First-principles data

With HSE06, we obtain for W3Pt6CoCu2 [Cmmm] a mean density of states in a window of roughly ±0.4 eV centred on E_F of 0.362 states/eV per atom, a spin polarisation in the vicinity of the Fermi level of -8.18 %, a largest local spin magnetic moment μ_spin of 2.178 μ_B and a ΔE_mix vs. P4/mmm WPt2Cu and P4/mmm WPt2Co of 11.96 meV atom⁻¹.

Calculations on WAl [Pm-3m] with HSE06 yield a mean density of states in a window of roughly ±0.4 eV centred on E_F of 0.932 states/eV per atom.

With LDA, we obtain for GeS4V [I4_1md] a mean density of states in a window of roughly ±0.4 eV centred on E_F of 0.491 states/eV per atom and a maximum zone-centre vibrational frequency of the computational cell of 433.4 cm^-1.

Calculations on Co3NiTa2 [R-3m] with r2SCAN yield a mean density of states in a window of roughly ±0.4 eV centred on E_F of 1.242 states/eV per atom and a maximum zone-centre vibrational frequency of the computational cell of 388.0 cm^-1.

With HSE06, we obtain for Sr2Mg2HfScPt4 [C222] a mean density of states in a window of roughly ±0.4 eV centred on E_F of 0.427 states/eV per atom, a Hill shear modulus of 26.97 GPa, an isotropic Young's modulus in the Voigt–Reuss–Hill (VRH) scheme of 72.89 GPa, a maximum zone-centre vibrational frequency of the computational cell of 309.3 cm^-1, a Poisson's ratio from the Hill-averaged bulk and shear moduli of 0.351 and a longitudinal sound velocity v_l (polycrystalline) of 3.612 km/s.

Calculations on GeNiRuSiSr [C222_1] with rSCAN yield a mean density of states in a window of roughly ±0.4 eV centred on E_F of 0.399 states/eV per atom.

Calculations on Fe3O4 [Fd-3m] (at 5 GPa) with PBEsol+SOC yield a mean density of states in a window of roughly ±0.4 eV centred on E_F of 0.849 states/eV per atom, a largest local spin magnetic moment μ_spin of 3.327 μ_B and a largest magnitude of the atomic orbital moment μ_L of 0.086 μ_B. In the lab, Fe3O4 (Fd-3m) at ambient pressure shows an ordered moment of 4 μB (powder, for Fe, 298 K, A (tetrahedral) site, room temperature uncertain).

Calculations on As2Ge [Pa-3] (on the lattice of SiAs2) with PBEsol yield a mean density of states in a window of roughly ±0.4 eV centred on E_F of 0.279 states/eV per atom.

With rSCAN, we obtain for ZrPtZn [P-62m] a mean density of states in a window of roughly ±0.4 eV centred on E_F of 0.607 states/eV per atom.

With BEEF-vdW, we obtain for Sn2Se3 [C2/m] a mean density of states in a window of roughly ±0.4 eV centred on E_F of 0.522 states/eV per atom.

With HSE06, we obtain for Mo3Nb4Ta2W3 [I4/mmm] a mean density of states in a window of roughly ±0.4 eV centred on E_F of 0.630 states/eV per atom, a Hill shear modulus of 61.10 GPa, an isotropic Young's modulus in the Voigt–Reuss–Hill (VRH) scheme of 169.4 GPa, a maximum zone-centre vibrational frequency of the computational cell of 253.7 cm^-1, a Poisson's ratio from the Hill-averaged bulk and shear moduli of 0.387 and a longitudinal sound velocity v_l (polycrystalline) of 5.014 km/s.

With GFN1-xTB (tight binding), we obtain for OS8W3 [Cmmm] a mean density of states in a window of roughly ±0.4 eV centred on E_F of 0.486 states/eV per atom.